Simulation summary

formula	theory	remark	static dielectric constant
glassy SnO$_{2}$-ZnO-Al$_{2}$O$_{3}$-In$_{2}$O$_{3}$ (29.7 mol% ZnO, 10.3 mol% Al$_{2}$O$_{3}$ and 4 mol% In$_{2}$O$_{3}$, balance SnO$_{2}$)	r²SCAN	a learned potential made the glass	14.1
glassy La$_{2}$O$_{3}$-SiO$_{2}$ (43.9 mol% La$_{2}$O$_{3}$, balance SiO$_{2}$)	r²SCAN	a learned potential made the glass	16.1
glassy Hf$_{0.62}$Sr$_{0.38}$O$_{x}$N$_{y}$ (N/(N+O) = 0.2)	r²SCAN	a learned potential made the glass	16.3
amorphous Ge19Se54S27	r²SCAN	a learned potential made the glass	6.70